Computed values

Compound; Space group; Theory; Result
CsNa2TaSe4; I-42m; r2SCAN meta-GGA; "ρ 4.20 g cm⁻³; E_hull (compound itself excluded from the hull) 18 meV atom⁻¹; atomisation energy per atom 3.86 eV per atom"
RbMgBr3; P4/mbm; HSE06, on r2SCAN's cells; "pressure coefficient of the HSE06 band gap 182.5 meV per GPa; V(dE_g/dV) from HSE06 -5.16 eV"